PBE+D3(BJ) predicts that MoSSe (No. 164) has an elastic constant C33 of 65.74 GPa, an elastic constant C44 of 20.98 GPa and a Poisson's ratio (Hill average) of 0.207.
DFT-r2SCAN gives S (No. 221) a density of states within about 0.2 eV of the Fermi level of 0.436 states/eV per atom.
DFT-r2SCAN predicts that InAlPAs (P3m1) has an elastic Debye temperature of 341.9 K.
DFT-PBE predicts that MnNiO2 (No. 156) (remark: doubtful) has a magnetic moment of 1.47 μB/atom.
MACE-MPA-0 (machine-learned potential) predicts that BaLi4N2 (No. 141) has a shear modulus (Hill average) of 21.42 GPa, a Young's modulus (Hill average) of 55.39 GPa, an elastic constant C11 of 90.98 GPa, an elastic constant C12 of 16.98 GPa, an elastic constant C13 of 20.48 GPa and an elastic constant C33 of 105.4 GPa.
DFT (LDA) gives ZrCu (P-6m2) a density of states within about 0.2 eV of the Fermi level of 0.943 states/eV per atom and a mean Fermi velocity of 3.694 10⁵ m/s.
PET-OMat-S (machine-learned potential) predicts that BePr3PS4 (P-43m) has a volume of 25.1 Å³/atom.
DFT-PBEsol gives AgCoCu2 (No. 12) ((001) plane strained biaxially by +3%, remaining dimensions unchanged) a density of states within about 0.2 eV of the Fermi level of 0.985 states/eV per atom, a mean Fermi velocity of 2.670 10⁵ m/s, a spin polarisation near the Fermi level of -66.49 % and a largest spin moment on one atom of 1.669 μB.